Simulation summary

## gaseous HfS2, name: hafnium disulfide
binary-encounter-Bethe (BEB) theory on Hartree-Fock orbitals with an ωB97M-V threshold results
remark: not checked against measurements; Hartree-Fock's electronic state may differ from DFT's
electron-impact total ionization cross section (TICS) at 70 eV: 13.6 Å²
electron-impact total ionization cross section (TICS) at 100 eV: 12.5 Å²
electron-impact total ionization cross section (TICS) at 200 eV: 9.13 Å²
electron-impact total ionization cross section (TICS) at 500 eV: 5.06 Å²
electron-impact total ionization cross section (TICS) at 1000 eV: 3.00 Å²

## gaseous Si(OH)(OtBu)3, name: tris(tert-butoxy)(hydroxy)silane
binary-encounter-Bethe (BEB) theory on Hartree-Fock orbitals with an ωB97M-V threshold results
remark: not checked against measurements
electron-impact total ionization cross section (TICS) at 70 eV: 38.4 Å²
electron-impact total ionization cross section (TICS) at 100 eV: 38.3 Å²
electron-impact total ionization cross section (TICS) at 200 eV: 31.2 Å²
electron-impact total ionization cross section (TICS) at 500 eV: 18.6 Å²
electron-impact total ionization cross section (TICS) at 1000 eV: 11.4 Å²

## gaseous RuCl(CO)3, name: tricarbonylchlororuthenium
binary-encounter-Bethe (BEB) theory on Hartree-Fock orbitals with an ωB97M-V threshold results
remark: not checked against measurements; Hartree-Fock's electronic state may differ from DFT's
electron-impact total ionization cross section (TICS) at 70 eV: 15.2 Å²
electron-impact total ionization cross section (TICS) at 100 eV: 15.3 Å²
electron-impact total ionization cross section (TICS) at 200 eV: 12.9 Å²
electron-impact total ionization cross section (TICS) at 500 eV: 7.91 Å²
electron-impact total ionization cross section (TICS) at 1000 eV: 4.89 Å²

## gaseous Si(vinyl)4, name: tetravinylsilane
binary-encounter-Bethe (BEB) theory on Hartree-Fock orbitals with an ωB97M-V threshold results
remark: not checked against measurements
electron-impact total ionization cross section (TICS) at 70 eV: 22.2 Å²
electron-impact total ionization cross section (TICS) at 100 eV: 21.4 Å²
electron-impact total ionization cross section (TICS) at 200 eV: 16.7 Å²
electron-impact total ionization cross section (TICS) at 500 eV: 9.68 Å²
electron-impact total ionization cross section (TICS) at 1000 eV: 5.83 Å²

## gaseous SnCl2(NCMe), name: (acetonitrile)dichlorotin
binary-encounter-Bethe (BEB) theory on Hartree-Fock orbitals with an ωB97M-V threshold results
remark: not checked against measurements
electron-impact total ionization cross section (TICS) at 70 eV: 15.9 Å²
electron-impact total ionization cross section (TICS) at 100 eV: 15.2 Å²
electron-impact total ionization cross section (TICS) at 200 eV: 11.8 Å²
electron-impact total ionization cross section (TICS) at 500 eV: 6.77 Å²
electron-impact total ionization cross section (TICS) at 1000 eV: 4.07 Å²

## gaseous SnPhCl3, name: trichloro(phenyl)tin
binary-encounter-Bethe (BEB) theory on Hartree-Fock orbitals with an ωB97M-V threshold results
remark: not checked against measurements
electron-impact total ionization cross section (TICS) at 70 eV: 23.7 Å²
electron-impact total ionization cross section (TICS) at 100 eV: 22.9 Å²
electron-impact total ionization cross section (TICS) at 200 eV: 17.9 Å²
electron-impact total ionization cross section (TICS) at 500 eV: 10.4 Å²
electron-impact total ionization cross section (TICS) at 1000 eV: 6.24 Å²

## gaseous Ge(CF3), name: (trifluoromethyl)germanium
binary-encounter-Bethe (BEB) theory on Hartree-Fock orbitals with an ωB97M-V threshold results
remark: not checked against measurements
electron-impact total ionization cross section (TICS) at 70 eV: 7.29 Å²
electron-impact total ionization cross section (TICS) at 100 eV: 7.44 Å²
electron-impact total ionization cross section (TICS) at 200 eV: 6.40 Å²
electron-impact total ionization cross section (TICS) at 500 eV: 4.06 Å²
electron-impact total ionization cross section (TICS) at 1000 eV: 2.55 Å²

## gaseous Mg(OH)(OMe), name: hydroxo(methoxo)magnesium
binary-encounter-Bethe (BEB) theory on Hartree-Fock orbitals with an ωB97M-V threshold results
remark: not checked against measurements
electron-impact total ionization cross section (TICS) at 70 eV: 9.06 Å²
electron-impact total ionization cross section (TICS) at 100 eV: 8.96 Å²
electron-impact total ionization cross section (TICS) at 200 eV: 7.31 Å²
electron-impact total ionization cross section (TICS) at 500 eV: 4.39 Å²
electron-impact total ionization cross section (TICS) at 1000 eV: 2.68 Å²

## gaseous ZrCpH3, name: (cyclopentadienyl)trihydridozirconium
binary-encounter-Bethe (BEB) theory on Hartree-Fock orbitals with an ωB97M-V threshold results
remark: not checked against measurements; Hartree-Fock's electronic state may differ from DFT's
electron-impact total ionization cross section (TICS) at 70 eV: 16.1 Å²
electron-impact total ionization cross section (TICS) at 100 eV: 15.5 Å²
electron-impact total ionization cross section (TICS) at 200 eV: 12.2 Å²
electron-impact total ionization cross section (TICS) at 500 eV: 7.07 Å²
electron-impact total ionization cross section (TICS) at 1000 eV: 4.28 Å²

## gaseous CFClBr, name: bromochlorofluoromethyl radical
binary-encounter-Bethe (BEB) theory on Hartree-Fock orbitals with an ωB97M-V threshold results
remark: not checked against measurements
electron-impact total ionization cross section (TICS) at 70 eV: 9.01 Å²
electron-impact total ionization cross section (TICS) at 100 eV: 8.86 Å²
electron-impact total ionization cross section (TICS) at 200 eV: 7.13 Å²
electron-impact total ionization cross section (TICS) at 500 eV: 4.24 Å²
electron-impact total ionization cross section (TICS) at 1000 eV: 2.59 Å²

## gaseous IrHCl, name: chlorohydridoiridium
binary-encounter-Bethe (BEB) theory on Hartree-Fock orbitals with an ωB97M-V threshold results
remark: not checked against measurements; Hartree-Fock's electronic state may differ from DFT's
electron-impact total ionization cross section (TICS) at 70 eV: 9.84 Å²
electron-impact total ionization cross section (TICS) at 100 eV: 9.51 Å²
electron-impact total ionization cross section (TICS) at 200 eV: 7.53 Å²
electron-impact total ionization cross section (TICS) at 500 eV: 4.43 Å²
electron-impact total ionization cross section (TICS) at 1000 eV: 2.68 Å²

## gaseous SiCpCl, name: chloro(cyclopentadienyl)silicon
binary-encounter-Bethe (BEB) theory on Hartree-Fock orbitals with an ωB97M-V threshold results
remark: not checked against measurements
electron-impact total ionization cross section (TICS) at 70 eV: 17.1 Å²
electron-impact total ionization cross section (TICS) at 100 eV: 16.3 Å²
electron-impact total ionization cross section (TICS) at 200 eV: 12.6 Å²
electron-impact total ionization cross section (TICS) at 500 eV: 7.27 Å²
electron-impact total ionization cross section (TICS) at 1000 eV: 4.37 Å²

## gaseous AlF2, name: aluminium difluoride
binary-encounter-Bethe (BEB) theory on Hartree-Fock orbitals with an ωB97M-V threshold results
remark: not checked against measurements
electron-impact total ionization cross section (TICS) at 70 eV: 4.22 Å²
electron-impact total ionization cross section (TICS) at 100 eV: 4.35 Å²
electron-impact total ionization cross section (TICS) at 200 eV: 3.80 Å²
electron-impact total ionization cross section (TICS) at 500 eV: 2.44 Å²
electron-impact total ionization cross section (TICS) at 1000 eV: 1.53 Å²

## gaseous CFClI, name: chlorofluoroiodomethyl radical
binary-encounter-Bethe (BEB) theory on Hartree-Fock orbitals with an ωB97M-V threshold results
remark: not checked against measurements
electron-impact total ionization cross section (TICS) at 70 eV: 10.2 Å²
electron-impact total ionization cross section (TICS) at 100 eV: 9.81 Å²
electron-impact total ionization cross section (TICS) at 200 eV: 7.73 Å²
electron-impact total ionization cross section (TICS) at 500 eV: 4.53 Å²
electron-impact total ionization cross section (TICS) at 1000 eV: 2.74 Å²

## gaseous RuH(PF3)4, name: hydridotetrakis(trifluorophosphine)ruthenium
binary-encounter-Bethe (BEB) theory on Hartree-Fock orbitals with an ωB97M-V threshold results
remark: not checked against measurements; Hartree-Fock's electronic state may differ from DFT's
electron-impact total ionization cross section (TICS) at 70 eV: 21.9 Å²
electron-impact total ionization cross section (TICS) at 100 eV: 23.5 Å²
electron-impact total ionization cross section (TICS) at 200 eV: 21.6 Å²
electron-impact total ionization cross section (TICS) at 500 eV: 14.2 Å²
electron-impact total ionization cross section (TICS) at 1000 eV: 9.06 Å²

## gaseous GaH2(NMe2), name: (dimethylamido)dihydridogallium
binary-encounter-Bethe (BEB) theory on Hartree-Fock orbitals with an ωB97M-V threshold results
remark: not checked against measurements
electron-impact total ionization cross section (TICS) at 70 eV: 11.5 Å²
electron-impact total ionization cross section (TICS) at 100 eV: 11.3 Å²
electron-impact total ionization cross section (TICS) at 200 eV: 9.08 Å²
electron-impact total ionization cross section (TICS) at 500 eV: 5.51 Å²
electron-impact total ionization cross section (TICS) at 1000 eV: 3.43 Å²

## gaseous ZnMeI, name: iodo(methyl)zinc
binary-encounter-Bethe (BEB) theory on Hartree-Fock orbitals with an ωB97M-V threshold results
remark: not checked against measurements
electron-impact total ionization cross section (TICS) at 70 eV: 11.2 Å²
electron-impact total ionization cross section (TICS) at 100 eV: 10.6 Å²
electron-impact total ionization cross section (TICS) at 200 eV: 8.20 Å²
electron-impact total ionization cross section (TICS) at 500 eV: 4.91 Å²
electron-impact total ionization cross section (TICS) at 1000 eV: 3.05 Å²

## gaseous Zr(OtBu)4, name: tetrakis(tert-butoxo)zirconium
binary-encounter-Bethe (BEB) theory on Hartree-Fock orbitals with an ωB97M-V threshold results
remark: not checked against measurements; Hartree-Fock's electronic state may differ from DFT's
electron-impact total ionization cross section (TICS) at 70 eV: 51.2 Å²
electron-impact total ionization cross section (TICS) at 100 eV: 50.7 Å²
electron-impact total ionization cross section (TICS) at 200 eV: 41.1 Å²
electron-impact total ionization cross section (TICS) at 500 eV: 24.5 Å²
electron-impact total ionization cross section (TICS) at 1000 eV: 14.9 Å²

## gaseous MoMeCl3, name: trichloro(methyl)molybdenum
binary-encounter-Bethe (BEB) theory on Hartree-Fock orbitals with an ωB97M-V threshold results
remark: not checked against measurements; Hartree-Fock's electronic state may differ from DFT's
electron-impact total ionization cross section (TICS) at 70 eV: 16.2 Å²
electron-impact total ionization cross section (TICS) at 100 eV: 15.7 Å²
electron-impact total ionization cross section (TICS) at 200 eV: 12.4 Å²
electron-impact total ionization cross section (TICS) at 500 eV: 7.21 Å²
electron-impact total ionization cross section (TICS) at 1000 eV: 4.36 Å²

## gaseous Sc(OMe)3, name: trimethoxoscandium
binary-encounter-Bethe (BEB) theory on Hartree-Fock orbitals with an ωB97M-V threshold results
remark: not checked against measurements; Hartree-Fock's electronic state may differ from DFT's
electron-impact total ionization cross section (TICS) at 70 eV: 16.2 Å²
electron-impact total ionization cross section (TICS) at 100 eV: 16.3 Å²
electron-impact total ionization cross section (TICS) at 200 eV: 13.5 Å²
electron-impact total ionization cross section (TICS) at 500 eV: 8.22 Å²
electron-impact total ionization cross section (TICS) at 1000 eV: 5.05 Å²

## gaseous AsMe3, name: trimethylarsine
binary-encounter-Bethe (BEB) theory on Hartree-Fock orbitals with an ωB97M-V threshold results
remark: not checked against measurements
electron-impact total ionization cross section (TICS) at 70 eV: 13.0 Å²
electron-impact total ionization cross section (TICS) at 100 eV: 12.4 Å²
electron-impact total ionization cross section (TICS) at 200 eV: 9.49 Å²
electron-impact total ionization cross section (TICS) at 500 eV: 5.42 Å²
electron-impact total ionization cross section (TICS) at 1000 eV: 3.25 Å²

## gaseous SbCl2(NHMe), name: dichloro(methylamido)antimony
binary-encounter-Bethe (BEB) theory on Hartree-Fock orbitals with an ωB97M-V threshold results
remark: not checked against measurements
electron-impact total ionization cross section (TICS) at 70 eV: 15.3 Å²
electron-impact total ionization cross section (TICS) at 100 eV: 14.7 Å²
electron-impact total ionization cross section (TICS) at 200 eV: 11.3 Å²
electron-impact total ionization cross section (TICS) at 500 eV: 6.50 Å²
electron-impact total ionization cross section (TICS) at 1000 eV: 3.90 Å²

## gaseous cyclopentanone
binary-encounter-Bethe (BEB) theory on Hartree-Fock orbitals with an ωB97M-V threshold results
remark: not checked against measurements
electron-impact total ionization cross section (TICS) at 70 eV: 12.5 Å²
electron-impact total ionization cross section (TICS) at 100 eV: 12.4 Å²
electron-impact total ionization cross section (TICS) at 200 eV: 10.2 Å²
electron-impact total ionization cross section (TICS) at 500 eV: 6.07 Å²
electron-impact total ionization cross section (TICS) at 1000 eV: 3.71 Å²

## gaseous SbCl2I, name: dichloroiodoantimony
binary-encounter-Bethe (BEB) theory on Hartree-Fock orbitals with an ωB97M-V threshold results
remark: not checked against measurements
electron-impact total ionization cross section (TICS) at 70 eV: 15.1 Å²
electron-impact total ionization cross section (TICS) at 100 eV: 14.1 Å²
electron-impact total ionization cross section (TICS) at 200 eV: 10.5 Å²
electron-impact total ionization cross section (TICS) at 500 eV: 5.82 Å²
electron-impact total ionization cross section (TICS) at 1000 eV: 3.45 Å²

## gaseous Pd(OH), name: hydroxopalladium
binary-encounter-Bethe (BEB) theory on Hartree-Fock orbitals with an ωB97M-V threshold results
remark: not checked against measurements; Hartree-Fock's electronic state may differ from DFT's
electron-impact total ionization cross section (TICS) at 70 eV: 7.74 Å²
electron-impact total ionization cross section (TICS) at 100 eV: 7.80 Å²
electron-impact total ionization cross section (TICS) at 200 eV: 6.63 Å²
electron-impact total ionization cross section (TICS) at 500 eV: 4.15 Å²
electron-impact total ionization cross section (TICS) at 1000 eV: 2.58 Å²

## gaseous BeS, name: beryllium monosulfide
binary-encounter-Bethe (BEB) theory on Hartree-Fock orbitals with an ωB97M-V threshold results
remark: not checked against measurements
electron-impact total ionization cross section (TICS) at 70 eV: 7.04 Å²
electron-impact total ionization cross section (TICS) at 100 eV: 6.33 Å²
electron-impact total ionization cross section (TICS) at 200 eV: 4.51 Å²
electron-impact total ionization cross section (TICS) at 500 eV: 2.44 Å²
electron-impact total ionization cross section (TICS) at 1000 eV: 1.43 Å²

## gaseous Me2S2, name: dimethyl disulfide
binary-encounter-Bethe (BEB) theory on Hartree-Fock orbitals with an ωB97M-V threshold results
remark: not checked against measurements
electron-impact total ionization cross section (TICS) at 70 eV: 13.1 Å²
electron-impact total ionization cross section (TICS) at 100 eV: 12.5 Å²
electron-impact total ionization cross section (TICS) at 200 eV: 9.53 Å²
electron-impact total ionization cross section (TICS) at 500 eV: 5.42 Å²
electron-impact total ionization cross section (TICS) at 1000 eV: 3.24 Å²

## gaseous SiMe(OMe), name: methoxo(methyl)silicon
binary-encounter-Bethe (BEB) theory on Hartree-Fock orbitals with an ωB97M-V threshold results
remark: not checked against measurements
electron-impact total ionization cross section (TICS) at 70 eV: 10.6 Å²
electron-impact total ionization cross section (TICS) at 100 eV: 10.2 Å²
electron-impact total ionization cross section (TICS) at 200 eV: 8.06 Å²
electron-impact total ionization cross section (TICS) at 500 eV: 4.70 Å²
electron-impact total ionization cross section (TICS) at 1000 eV: 2.84 Å²

## gaseous CpH, name: cyclopentadiene
binary-encounter-Bethe (BEB) theory on Hartree-Fock orbitals with an ωB97M-V threshold results
remark: not checked against measurements
electron-impact total ionization cross section (TICS) at 70 eV: 11.2 Å²
electron-impact total ionization cross section (TICS) at 100 eV: 10.9 Å²
electron-impact total ionization cross section (TICS) at 200 eV: 8.62 Å²
electron-impact total ionization cross section (TICS) at 500 eV: 5.04 Å²
electron-impact total ionization cross section (TICS) at 1000 eV: 3.05 Å²

## gaseous RhClBr2, name: dibromochlororhodium
binary-encounter-Bethe (BEB) theory on Hartree-Fock orbitals with an ωB97M-V threshold results
remark: not checked against measurements; Hartree-Fock's electronic state may differ from DFT's; a ground state's spin is unsure
electron-impact total ionization cross section (TICS) at 70 eV: 15.1 Å²
electron-impact total ionization cross section (TICS) at 100 eV: 14.5 Å²
electron-impact total ionization cross section (TICS) at 200 eV: 11.4 Å²
electron-impact total ionization cross section (TICS) at 500 eV: 6.65 Å²
electron-impact total ionization cross section (TICS) at 1000 eV: 4.02 Å²

## gaseous Zr(SiMe3)Cl3, name: trichloro(trimethylsilyl)zirconium
binary-encounter-Bethe (BEB) theory on Hartree-Fock orbitals with an ωB97M-V threshold results
remark: not checked against measurements; Hartree-Fock's electronic state may differ from DFT's
electron-impact total ionization cross section (TICS) at 70 eV: 24.7 Å²
electron-impact total ionization cross section (TICS) at 100 eV: 23.8 Å²
electron-impact total ionization cross section (TICS) at 200 eV: 18.5 Å²
electron-impact total ionization cross section (TICS) at 500 eV: 10.7 Å²
electron-impact total ionization cross section (TICS) at 1000 eV: 6.41 Å²

## gaseous B(SiMe3)Cl2, name: dichloro(trimethylsilyl)borane
binary-encounter-Bethe (BEB) theory on Hartree-Fock orbitals with an ωB97M-V threshold results
remark: not checked against measurements
electron-impact total ionization cross section (TICS) at 70 eV: 19.5 Å²
electron-impact total ionization cross section (TICS) at 100 eV: 18.8 Å²
electron-impact total ionization cross section (TICS) at 200 eV: 14.6 Å²
electron-impact total ionization cross section (TICS) at 500 eV: 8.37 Å²
electron-impact total ionization cross section (TICS) at 1000 eV: 5.03 Å²